First-principles data

Formula & Symmetry & Case & Functional & Remark & Result \\
\hline
Fe$_2$Ni$_3$ & C2/m & - & r²SCAN & - & mean density of states in a window of roughly ±0.2 eV centred on E$_F$ 0.763 states/eV per atom; spin polarization near E$_F$ -65.51 %; largest atomic spin magnetic moment 2.846 μ_B \\
ZrTiN2 & R-3m & - & GGA-PBE & - & mean density of states in a window of roughly ±0.2 eV centred on E$_F$ 0.410 states/eV per atom \\
GeSiCSn & P3m1 & - & GGA-PBE & - & mean density of states in a window of roughly ±0.2 eV centred on E$_F$ 0.059 states/eV per atom \\
AgIn2 & - & (101) film, about 9 Å thick, with Mg for the outermost In & PBE+D3(BJ) & doubtful & mean density of states in a window of roughly ±0.2 eV centred on E$_F$ 0.346 states/eV per atom \\
ordered SnSi$_{1.5}$Ge$_{1.5}$C & R3m & (11-20) surface, film thickness 5.6 Å & r²SCAN & - & mean density of states in a window of roughly ±0.2 eV centred on E$_F$ 0.355 states/eV per atom \\
La$_2$NiSi$_3$ & P-6m2 & (11-20) surface, film thickness 6.0 Å & LDA & - & mean density of states in a window of roughly ±0.2 eV centred on E$_F$ 0.944 states/eV per atom \\
Y$_2$Al$_3$SnSi & Cm & (010) surface, film thickness 6.2 Å & r²SCAN & - & mean density of states in a window of roughly ±0.2 eV centred on E$_F$ 0.538 states/eV per atom \\
1T-PtSSe & - & - & optB88-vdW & doubtful & mean density of states in a window of roughly ±0.2 eV centred on E$_F$ 0.140 states/eV per atom \\